Pm-3m TiRe(100) on Pm-3m FeNi3(100) | r2SCAN+rVV10 | ideal work of separation: 5.05 J/m² | shortest distance across the interface: 2.34 Å | contact potential difference Φ(TiRe) − Φ(FeNi₃): -0.0752 eV
LaOBr/WSi₂N₄ heterobilayer | HSE06 with r2SCAN's spin-orbit shift | theoretical band gap Eg of WSi₂N₄: 2.73 eV | theoretical band gap Eg of LaOBr: 5.54 eV
1L-PtSe₂ on a W(100) electrode | r2SCAN+rVV10 (remark: the sheet didn't stay whole) | unrelaxed W_sep: 5.02 J/m² | interfacial spacing: 1.81 Å | contact work function: 4.22 eV | shift of the vacuum level caused by the 2D overlayer: 0.782 eV
SnS2 on PtO2 | r2SCAN+rVV10 with HSE06 band edges (remark: this method failed a lab check: barrier for holes) | VBO (PtO₂ − SnS₂): -0.809 eV
SrSn(111) (Cmcm) on a Cu₃VSe₄(110) (P4̄3m) substrate | r2SCAN+rVV10 | shortest distance across the interface: 2.52 Å | interface dipole potential: -0.308 eV
BeO(101̄0) with a Ba(110) overlayer | r2SCAN+rVV10 with HSE06 band edges | barrier height ΦBn: 3.55 eV
P63/mmc BN(0001) on R-3m RbLuS2(0001) | r2SCAN+rVV10 with HSE06 band edges | VBO (BN − RbLuS₂): -5.02 eV | CBO (BN − RbLuS₂): -2.74 eV
NiBr₂(0001) (R3̄m) on a Sb₂Te₃(0001) (R3̄m) substrate | r2SCAN+rVV10 | ideal work of separation: 0.214 J/m² | shortest distance across the interface: 3.74 Å | interface dipole potential: 0.162 eV
BaAl₂O₄(0001) (P6₃22) on an AlN(101̄0) (P6₃mc) substrate | r2SCAN+rVV10 | ideal work of separation: 2.81 J/m² | shortest distance across the interface: 1.79 Å | interface dipole potential: -0.606 eV
ZrO₂(110) (Pca2₁)/AlInP₂(100) (P4̄m2) [zincblende (110)] | r2SCAN+rVV10 with HSE06 band edges | VBO (ZrO₂ − AlInP₂): -3.03 eV | CBO (ZrO₂ − AlInP₂): 0.284 eV
BaZrN₂(001) (P4/nmm) on a Na₃OCl(100) (Pm3̄m) substrate | r2SCAN+rVV10 | ideal work of separation: 0.682 J/m² | shortest distance across the interface: 2.50 Å | interface dipole potential: -0.762 eV
Fm-3m Na2O(111) on P63mc ZnO(0001)A | r2SCAN+rVV10 | ideal work of separation: 1.38 J/m² | shortest distance across the interface: 2.06 Å | interface dipole potential: -2.54 eV
WS₂(0001) (P6₃/mmc)/SiGe(110) (F4̄3m) | r2SCAN+rVV10 with HSE06 band edges | VBO (WS₂ − SiGe): -0.278 eV | CBO (WS₂ − SiGe): 0.217 eV
Ta₃B₂(100) (P4/mbm) on a SrCO₃(001) (Pnma) substrate | r2SCAN+rVV10 | shortest distance across the interface: 2.20 Å | interface dipole potential: 3.34 eV
NiGe(101) (Pnma) on a Ba₂NF(0001) (R3̄m) substrate | r2SCAN+rVV10 (remark: this method failed a lab check: work of separation) | ideal work of separation: 0.920 J/m²
CaF₂(110) with an Ag(001) overlayer | r2SCAN+rVV10 (remark: this method failed a lab check: a work of adhesion's change between two substrates) | ideal work of separation: 0.490 J/m² | work of adhesion (lesser of the work of separation and twice the metal surface energy): 0.489 J/m² | wetting angle: 129 °